Calculated properties

Q: What does PBEsol on rescaled r²SCAN geometries give for a freestanding 1.29-nm-thick (100)-oriented thin film of nickel monoaluminide (NiAl) (space group No. 221) (9 atomic layers, Al-terminated on both sides, ordered H adlayer of 6.1 atoms/nm² on the top surface, T = 300 K, transport along [011]) (remark: not checked against measurements)?
A: The conductance per unit width in the ballistic limit is 14.9 G₀/nm, the conductance per unit cross-section in the ballistic limit is 0.894 ×10¹⁵ S/m², the (G_bal/A)/(G_bal/A)_bulk is 0.867, the bulk-normalized conductivity (CRTA, same τ as bulk) is 0.749 and the ballistic conductance normalised by that of the bare film for the same transport direction is 0.921.

Task: estimate the RPBE on rescaled r²SCAN geometries result for a freestanding 2.32-nm-thick (110)-oriented thin film of ruthenium monoaluminide (RuAl) (space group No. 221) (11-layer slab at 300 K, current in the [001] direction) (remark: not checked against measurements; functionals differ widely on its moments).
Answer: ballistic Landauer conductance per unit width at μ − E_F = -0.2 eV 37.2 G₀/nm, ballistic Landauer conductance per unit width at μ − E_F = -0.1 eV 36.5 G₀/nm, ballistic Landauer conductance per unit width at μ − E_F = +0.1 eV 32.7 G₀/nm and ballistic Landauer conductance per unit width at μ − E_F = +0.2 eV 29.1 G₀/nm